First-principles data

- Al2B8Ba4Cl3NaO18 (P4_2nm): DD-r²SCANH with spin-orbit coupling calculated bandgap 7.9 eV